optB86b-vdW gives a bilayer of HfSSe (Se-Hf-S from the bottom) on GaSe sliding from AbbA BaC to AbbA CbA stacking (sites lettered from the bottom, anions in capitals, strained to a common lattice) (remark: not checked against measurements; sensitive to the choice of valence shells) an interlayer binding energy (in AbbA CbA stacking) of 20.58 meV/Å², an energy barrier for interlayer sliding away from AbbA CbA stacking of 22.10 meV per unit cell, a sliding barrier per area (out of AbbA CbA stacking) of 1.843 meV/Å², an Eb for sliding from AbbA BaC stacking of 7.89 meV per unit cell and a peak interlayer shear stress (out of AbbA CbA stacking) of 389 MPa.